Within DFT-PBEsol, W3Al2Si4 (C2) is found to have an average DOS within approximately ±0.2 eV of the Fermi level of 0.421 states/eV per atom, a Voigt–Reuss–Hill shear modulus of 150.7 GPa, an aggregate Young's modulus Y (VRH) of 365.8 GPa, an isotropic Poisson ratio (VRH) of 0.214, a polycrystalline longitudinal sound velocity of 6.575 km s⁻¹ and a vt (polycrystal) of 3.967 km s⁻¹.
La2AuCuGe2 (P-6m2) was studied in LAK, where its average DOS within approximately ±0.2 eV of the Fermi level equals 0.376 states/eV per atom.